Computed values

4H-SiC(0001) with each outermost Si capped by one OH, surface Si atom (bonded to 3 C, and to O of the adsorbate; 1.7 Å below the adsorbate-free surface's top heavy atom) beside reacted atomic O (turned into HO2 (with OH from the slab, on Si)), θ = 1.02 nm⁻² by r2SCAN ΔSCF on r2SCAN+rVV10 geometries (remark: an idealized termination; other products may be lower) => Si 2p3/2 BE (vs. E_vac of the adsorbate-free surface, one-point calibration to experiment) 105.74 eV, Si 2p3/2 core-level shift with respect to the substrate line 0.41 eV, initial-state Si 2p3/2 chemical shift referenced to the substrate signal 0.11 eV, Si 2p3/2 XPS shift due to final-state effects, measured from the substrate's own peak 0.30 eV
bare Ru(0001), (1-ethyl-1,4-cyclohexadiene)(ethylbenzene)ruthenium adsorbed on a full inhibitor layer of (dimethylamino)trimethylsilane (bound by SiMe3(NMe2) → SiC5H14N* + ½ H2; 1.9 per nm²), 1.57 nm² cell by r2SCAN+rVV10 (remark: not checked against measurements) => molecular adsorption energy, E(surface + molecule) − E(surface) − E(molecule) -0.34 eV
α-Al2O3 (R-3c), C on O's site next to a vacancy of O, charge +1, spin 1/2, about C1 symmetry, nucleus: O with 4 Al at 1.87 to 1.98 Å, 2.82 Å from the atom with the most spin by HSE06 hybrid DFT => ¹⁷O Fermi contact term -9.68 MHz, electron–nuclear dipolar coupling constant T for ¹⁷O (A∥ = A_iso + 2T) -2.95 MHz, nuclear quadrupole coupling constant of ¹⁷O 1.89 MHz, η_EFG 0.86, local spin population from Voronoi analysis 0.017 electrons, PAW-sphere s spin population of the atom 0.001 electrons
amorphous InGaZnO4, O atom (bonded to 1 In, 2 Ga and 1 Zn; 2.88 Å from the defect) at an O vacancy holding one H (charge +1; as H on metal; the missing O was bonded to 1 In, 1 Ga and 1 Zn; nearest metals Zn at 2.0 Å, Ga at 2.0 Å, In at 2.5 Å, Ga at 2.7 Å and Ga at 3.1 Å) by r2SCAN meta-GGA (remark: such values missed their lab check; a learned potential made the glass) => electric quadrupole coupling constant C_Q of the O-17 nucleus 3.56 MHz, quadrupolar asymmetry 0.73
interstitial H at the coincidence interface of tetragonal MoSi2(110) with bcc Ta(110), site: most stable interstitial, area per solute: 1.06 nm², matched surface cells: 3:7, rotation: 24.7°, Ta strain: 1.4% and -3.1% by r2SCAN meta-GGA (remark: not checked against measurements; an idealized interface, with no sites tried inside the Ta) => segregation energy, E_seg, with the solute at an interstitial site in bulk MoSi2 as reference (negative for attraction) -1.68 eV
Ag on the Ni site at the Σ3 (112)[1-10] symmetric tilt grain boundary of CsCl-type NiAl, 1.24 solute atoms/nm² by r2SCAN meta-GGA => minimum Ag-Al distance 2.54 Å, minimum Ag-Ni distance 2.56 Å, normal expansion relative to the clean grain boundary 0.05 Å
Si3Ge (P-4m2) with N on 12.5% of the Ge sites (1.5×10²¹ cm⁻³), ordered alloy, periodic array of neutral dopants, at the undoped r2SCAN lattice, site symmetry m, no spin-orbit coupling by LAK on r2SCAN geometries (remark: not checked against measurements; another form is close in energy, and other methods may prefer it) => change in energy with doping of the lowest level split from the top of the valence band, for minority spin -0.132 eV, minority-spin spectral weight of the lowest level of the split valence band edge 49 %, ΔE_VBM (doped − undoped, 2nd-lowest sublevel, minority spin) -0.009 eV, minority-spin spectral weight of the second-lowest VBM sublevel 30 %
amorphous HfO2 (6.7 F nm⁻²), ligand transfer F* + AlCl2(CH3) → Cl* + AlFCl(CH3), which hands Cl to a top Hf atom (originally bonded to 5 F and 1 O), 1.19 nm² supercell by r2SCAN+rVV10 (remark: one patch of a glass that a learned potential made; the surface is metastable, as it has a lower form) => new Cl–Hf bond length in the product 2.35 Å
C (Fd-3m, no. 227), compression ∥ [110], all other σ_ij = 0 by r2SCAN meta-GGA => E (small strain) 1196 GPa
the reaction Nb(N(CH3)2)* + H* → Nb* + HN(CH3)2* on Si-terminated NbSi2(10-12) by harmonic transition-state theory on rev-vdW-DF2 (remark: this method missed its lab check on barriers; the surface itself rearranges) => log10 of the reverse reaction rate per site in s⁻¹ at unit coverages and 300 °C 6.1
*CH2CO + *O → *CHCO + *OH on Pt(111) by rev-vdW-DF2 (remark: this method missed its lab check) => energy barrier measured from the isolated adsorbed reactants 1.23 eV
Al3Sc(111), Al/Sc-terminated: C2H4* → 2 CH2* by harmonic transition-state theory on r2SCAN+rVV10//rev-vdW-DF2 (remark: the same calculation in rev-vdW-DF2 missed its lab check on barriers) => log10 of the forward rate coefficient in s⁻¹ at 200 °C -0.4, log10 of the forward rate coefficient in s⁻¹ at 300 °C 2.1, log10 of the forward rate coefficient in s⁻¹ at 400 °C 3.9, log10 of the reverse reaction rate per site in s⁻¹ at unit coverages and 300 °C -4.2, log10 of the reactive sticking coefficient at 300 °C -4.8
an isolated pair of neutral N and Rh atoms, lowest electronic state found, head-on collision, by centre-of-mass energy by scalar-relativistic CCSD(T) (remark: not checked against measurements) => r_min(E = 1 eV) 1.286 Å, r_min(E = 3 eV) 1.241 Å, r_min(E = 10 eV) 1.140 Å, r_min(E = 30 eV) 0.995 Å, r_min(E = 100 eV) 0.806 Å, r_min(E = 300 eV) 0.628 Å
amorphous Si3N4 surface with 4.3 NH2 nm⁻² and 4.3 NH nm⁻², MoO2Cl2 adsorbed on a full inhibitor layer of hexafluoroacetylacetone (enol) (bound by Hhfac + NH2* → C5HO2F6* + NH3; 1.7 per nm²), less one molecule per cell,, surface cell area 1.16 nm² by transition-state theory on rev-vdW-DF2//r2SCAN+rVV10 (remark: not checked against measurements; one patch of a glass that a learned potential made; the slab has a lower form; with estimated vibrations) => activation energy of non-dissociative desorption at 400 °C (Arrhenius) 0.84 eV, common logarithm of k_des in s⁻¹ for the molecularly adsorbed species leaving intact at 250 °C 9.2, common logarithm of k_des in s⁻¹ for the molecularly adsorbed species leaving intact at 400 °C 11.0, common logarithm of k_des in s⁻¹ for the molecularly adsorbed species leaving intact at 550 °C 12.1
Si(111), with one F on each top Si atom, etch step (*Si)3Si• + HCl(g) → (*Si)3SiCl + H(g) (the dangling bond taking Cl from HCl), 1.15 nm² cell by HSE06-D3(BJ)//r2SCAN+rVV10 with a CCSD(T) cluster correction (remark: this method missed its lab check on barriers; semilocal DFT tends to lower or remove radicals' barriers) => activation energy E_a, referenced to the adsorbed state 1.10 eV, relative energy of the transition state, with the separated reactants as zero 0.88 eV, energy barrier of the back reaction from the adsorbed products 0.49 eV
SiBr3* → SiBr2* + Br* on Si-terminated TiSi(210) (b < c < a) by optB88-vdW//rev-vdW-DF2 (remark: not checked against measurements) => reaction energy relative to isolated adsorbed species, without coadsorbate interactions -0.23 eV
*MoO2 → *MoO + *O on Mo(110) predosed with oxygen to 10.7 atoms nm⁻², supercell area of 1.12 nm² by harmonic transition-state theory on r2SCAN+rVV10//rev-vdW-DF2 (remark: the same calculation in rev-vdW-DF2 missed its lab check on clean surfaces' barriers; the layer rearranges into a higher form than its reference, and a lower one may exist; the layer has a lower arrangement that the search missed; the barrier may be too high, as the path starts above the reactants' lowest state; the saddle has no imaginary mode on a rigid slab; the barrier may be too low, as DFT didn't follow the whole path) => log10 of the forward rate coefficient in s⁻¹ at 200 °C 3.3, log10 of the forward rate coefficient in s⁻¹ at 300 °C 4.8, log10 of the forward rate coefficient in s⁻¹ at 400 °C 5.8
amorphous Ga2O3, Ga atom (bonded to 5 O at 1.92 to 1.99 Å) (the lower in coupling of 2 such), pristine, quenched model 2 by r2SCAN with semicore states (remark: such values missed their lab check; a learned potential made the glass) => ⁷¹Ga C_Q -14.9 MHz
single interstitial Mo atom in a-Ta4N5, geometry-optimized from the largest cavities, site average by r2SCAN meta-GGA (remark: a learned potential made the glass) => Mo Bader charge in the transition state for the lowest-barrier migration hop 0.94 e, volume enclosed by the zero-flux surfaces around Mo at the lowest-barrier hop's saddle point 14.9 Å^3, m_Mo at the transition state (TS) of the lowest-barrier hop 0.1 μ_B, shortest interatomic distance to Mo at the saddle point of the minimum-barrier jump 2.05 Å
MoSi2 (I4/mmm, no. 139), platinum substitutional on silicon, chemical-potential range limited by precipitation of the pure elements or by vacancies forming spontaneously, without other compounds as competing phases by PBEsol on r2SCAN geometries (remark: not checked against measurements; may not be converged with the cell's size) => E_sol(Pt), Mo-rich, μ_Pt = E_bulk(Pt) 1.40 eV, E_sol(Pt), Si-rich, μ_Pt = E_bulk(Pt) 2.31 eV
reaction AlCpCl2* → AlCl2* + (Cp)* on Al/Ir-terminated IrAl(110) by rev-vdW-DF2 (remark: this method missed its lab check) => reaction barrier measured from the adsorbed reactant 0.90 eV, E_TS relative to the gas-phase reactant -2.24 eV
ordinary germanium-germanium bond near the boundary between nitridated GeO2 and the Ge(001) surface, 1.1 Å into the Ge from interface 2, total charge 0, reaction: among the atoms of Ge-Ge + H2O, a step that breaks Ge-Ge and O-H and forms Ge-H and Ge-H by r2SCAN+rVV10 (remark: one path at one site in one model; not checked against measurements) => initial-state energy relative to the isolated neutral site and gas-phase H2O -0.29 eV, E_FS relative to neutral site + H2O(g) 0.63 eV
elementary step HCOOH* + F* ⟶ HCOO* + HF* on F-precovered Ir(111) at 11.6 F per nm², supercell area of 1.03 nm² by rev-vdW-DF2 (remark: this method missed its lab check on clean surfaces' barriers; only an estimate, as no saddle converged) => energy barrier measured from the isolated adsorbed reactants 0.59 eV, transition-state destabilization relative to the clean surface, both energies referenced to the gas (positive = less stable) -0.09 eV
quartz (SiO2) (P3_221, no. 154), carbon substitutional on oxygen, charge +1, spin 1/2, about C1 symmetry, nucleus: O with 1 C at 1.38 Å and 1 Si at 1.67 Å, 1.38 Å from the atom with the most spin by r2SCAN on HSE06 geometries (remark: this charge is never the stable one) => nuclear quadrupole coupling constant of ¹⁷O -10.2 MHz, local spin population from Voronoi analysis 0.141 electrons
model 2 of the SiO2/Si(001) interface, Si atom (bonded to 2 O at 1.64 to 1.65 Å and 2 Si at 2.39 to 2.41 Å; 1.6 Å from the defect's centre; 1.4 Å into the Si from the interface) at a regular Si-Si bond with added H (charge -1; 1.6 Å into the Si from the interface) in a stack by PBEsol ΔSCF on HSE06 geometries (remark: atoms' shifts narrowly missed their lab check; one small model of the interface; the frozen core made Si's shifts 12% too large in test molecules) => Si 2p CLS vs. the average BE inside defect-free Si 0.63 eV, initial-state contribution to the Si 2p core-level shift relative to the mean line position inside the defect-free Si 0.06 eV, final-state contribution to the Si 2p core-level shift relative to the mean line inside defect-free Si 0.57 eV
dissociation of adsorbed AlH2Cl into AlH2* and Cl* on Al-terminated Al3Ti(110) by RPBE//rev-vdW-DF2 => reaction barrier measured from the adsorbed reactant 0.38 eV, E_TS relative to the gas-phase reactant -1.04 eV
transition state of the gas-phase reaction Ru(tmm)(CO)2 + SiH3NHSiH3 → RuH(N(SiH3)2)(tmm)(CO)2, singlet path; second reactant: a molecular model of an imide bridge; surface modeled: silicon nitride; tmm: trimethylenemethane by ωB97X-D3(BJ) => H-N distance (breaking bond) 1.77 Å, Mayer bond order of the scissile hydrogen–nitrogen bond 0.12, length of the forming Ru–H bond 1.59 Å, Mayer bond order of the forming Ru-H bond 0.63, length of the forming Ru–N bond 2.15 Å, Mayer bond order of the forming Ru-N bond 0.49
Al(CH3CH(CH2)CH3)Cl surface species on RhAl(110) whose outermost layer consists of Al and Rh atoms by rev-vdW-DF2 => adsorbate net charge from Bader charge analysis 0.39 e, adsorption-induced work function change at a coverage of one adsorbate per 1.01 nm² -0.11 eV, highest harmonic wavenumber of the adsorbate 2997 cm⁻¹
removal of one oxygen atom from an isolated HfOBr molecule to leave HfBr by CCSD(T)//ωB97X-D3(BJ) (remark: not checked against measurements) => BDE(0 K) 7.51 eV
pristine monoclinic ZrO2(-111), O atom (in HO2; bonded to H and O, and to Zr of the surface) of reacted H2O2 (split into HO2 (on Zr) and H (on O)), θ = 0.75 nm⁻² by HSE06 ΔSCF on r2SCAN+rVV10 geometries (remark: not checked against measurements; other products may be lower; less sure, as electrons probably drifted into a level that the hole pulls down) => O 1s XPS chemical shift vs. O bonded to both H and O in the free H2O2 molecule -2.27 eV
HfZrO4 (P2_1, no. 4), phosphorus substitutional on hafnium, alloy with an ordered atomic arrangement by HSE06 hybrid DFT (remark: this method missed its lab check) => maximum stable charge state 1 e, lowest stable defect charge state -1 e
a-In–Ga–Zn–O with cation ratio In:Ga:Zn = 1:1:2, O atom (bonded to 1 In and 2 Zn; 3.68 Å from the defect) at an O vacancy (charge +2; the missing O was bonded to 1 Ga and 2 Zn; nearest metals Zn at 2.4 Å, Zn at 2.5 Å, Ga at 3.0 Å, Zn at 3.6 Å and Zn at 3.6 Å) by r2SCAN meta-GGA (remark: not checked against measurements; a learned potential made the glass; without the cell's charged background, about 0.2 eV higher per unit of positive charge; with the core hole its sign may differ) => ΔE_B(O 1s, initial state) with respect to the pristine-film O average -0.46 eV, O 1s BE shift (initial state only, same atom, defective minus pristine) 0.01 eV